DFT results

| compound | space group | theory | result |
|---|---|---|---|
| Sr$_{3}$Ge$_{2}$O$_{7}$ | I4/mmm | r2SCAN with spin–orbit coupling | hole-band spin splitting 0.00 meV; linear-in-k valence-band spin-splitting parameter 0.00 eV Å; conduction band spin-splitting energy 0.00 meV; conduction-band spin-splitting coefficient α 0.00 eV Å |
| TiRhZn2 | Pmmn | DFT-r2SCAN | D(E$_{F}$) 0.45 per eV per atom |
| Sc$_{5}$CoGa$_{2}$ | Pbam | DFT-r2SCAN | Ga 4p PDOS per atom integrated over occupied states 2.8; gallium 4p band centre (filled states only, Fermi level at zero) -1.93 eV |
| TiTa3C2As2 | P3m1 | DFT-r2SCAN | ρλ figure of merit along the worst transport axis 19.2 ×10⁻¹⁶ Ω m² |